Simulation summary

Formula, Space group, Method, Result, expt.
EuMg2N2, P-3m1, r2SCAN meta-GGA, ρ_calc 5.47 g/cc; energy above the lowest-energy combination of other phases 53 meV per atom; E_coh 3.95 eV atom⁻¹; Fermi-level density of states 0.29 per eV per atom, -
Np3Sn5Si2, Cmmm, r2SCAN meta-GGA, ρ_calc 9.24 g/cc; E_coh 4.23 eV atom⁻¹; Fermi-level density of states 0.53 per eV per atom, -
Rb2Zn3S4, Ibam, r2SCAN meta-GGA, ρ_calc 3.81 g/cc; energy above the lowest-energy combination of other phases -25 meV per atom; E_coh 3.13 eV atom⁻¹, -
Ca6MoH12, R-3, r²SCAN+rVV10, ρ_calc 2.40 g/cc; E_coh 3.03 eV atom⁻¹, -
MgInZr4N3, P3m1, r2SCAN meta-GGA, ρ_calc 6.38 g/cc; energy above the lowest-energy combination of other phases 72 meV per atom; E_coh 5.92 eV atom⁻¹; Fermi-level density of states 0.55 per eV per atom, -
NaPbI3, P3m1, r²SCAN+rVV10, ρ_calc 5.14 g/cc; energy above the lowest-energy combination of other phases 90 meV per atom; E_coh 2.66 eV atom⁻¹, -
KRu2P2, I4/mmm, DFT (PBE), ρ_calc 4.87 g/cc; E_coh 4.91 eV atom⁻¹; Fermi-level density of states 0.47 per eV per atom, -
YPdBi, P4/nmm, r²SCAN+rVV10, ρ_calc 9.40 g/cc; energy above the lowest-energy combination of other phases 134 meV per atom; E_coh 4.70 eV atom⁻¹; Fermi-level density of states 0.15 per eV per atom, -
V2CrB6, P6/mmm, DFT (PBEsol), ρ_calc 5.31 g/cc; Fermi-level density of states 0.42 per eV per atom, -
Ca2LaSiN, P4/mmm, r²SCAN+rVV10, ρ_calc 3.80 g/cc; energy above the lowest-energy combination of other phases -32 meV per atom; E_coh 4.65 eV atom⁻¹; Fermi-level density of states 0.02 per eV per atom, -
LaPtGa, P-62m, BEEF-vdW, ρ_calc 9.92 g/cc; Fermi-level density of states 0.78 per eV per atom, -
LiZnAlF6, Cmmm, r2SCAN meta-GGA, ρ_calc 3.82 g/cc; energy above the lowest-energy combination of other phases 7 meV per atom; E_coh 4.61 eV atom⁻¹, -
Na2MoO4, Cmcm, r2SCAN meta-GGA, ρ_calc 3.29 g/cc; E_coh 4.94 eV atom⁻¹, "Na2MoO4 (cubic, H1_1 type, Fd-3m): density = 3.6 g/cm³"
MgPtAl, P4/nmm, r2SCAN meta-GGA, ρ_calc 7.82 g/cc; energy above the lowest-energy combination of other phases 74 meV per atom; E_coh 4.51 eV atom⁻¹; Fermi-level density of states 0.35 per eV per atom, -
Nb4Ni3Si4, Pm, r2SCAN meta-GGA, ρ_calc 6.98 g/cc; energy above the lowest-energy combination of other phases 113 meV per atom; E_coh 5.95 eV atom⁻¹; Fermi-level density of states 0.41 per eV per atom, -
RbAuB4N4, Pmm2, r²SCAN+rVV10, ρ_calc 4.40 g/cc; E_coh 6.03 eV atom⁻¹, -